{"compound": "monoclinic hafnia", "system": "substitutional ruthenium on the hafnium site, charge -3, spin 1/2, about C1 symmetry, nucleus: O with 3 Hf at 2.04 to 2.13 Å, 3.14 Å from the atom with the most spin", "method": "PBEsol on HSE06 geometries", "remark": "this charge is never the stable one", "isotropic ¹⁷O hyperfine constant A_iso [MHz]": -2.23, "anisotropic ¹⁷O hyperfine coupling constant b (A∥ = a + 2b) [MHz]": -0.59, "spin density integrated over the atom's Voronoi cell [electrons]": 0.005}
{"compound": "alpha-quartz SiO2", "space_group": "P3221", "system": "P on Si's site next to interstitial F, charge +1, spin 1/2, about C1 symmetry, nucleus: O with 2 Si at 1.68 to 1.88 Å, with the most spin", "method": "r2SCAN on HSE06 geometries", "remark": "HSE06, which gave the structure, may spread the hole too far; in a test radical the isotropic part was over 25% off the all-electron value", "isotropic ¹⁷O hyperfine constant A_iso [MHz]": -90.8, "anisotropic ¹⁷O hyperfine coupling constant b (A∥ = a + 2b) [MHz]": -106}
{"compound": "alpha-aluminum oxide", "system": "complex formed by substitutional germanium on the aluminum site and an interstitial hydrogen atom, charge -1, spin 1/2, about C3 symmetry, nucleus: O with 4 Al at 1.84 to 1.99 Å, 5.09 Å from the atom with the most spin, mean of 3 alike", "method": "PBEsol on HSE06 geometries", "isotropic ¹⁷O hyperfine constant A_iso [MHz]": -4.29, "anisotropic ¹⁷O hyperfine coupling constant b (A∥ = a + 2b) [MHz]": -0.66, "CQ(¹⁷O) [MHz]": 2.59, "spin density integrated over the atom's Voronoi cell [electrons]": 0.004}